* BaSrSnTe3 [C2]: DFT (PBEsol) energy of mixing ΔE_mix (reference states: Ba2SnTe3 and Sr2SnTe3, both in space group C2/c) 9.843 meV/atom, reciprocal of the direction-averaged inverse hole effective mass 0.532 m_0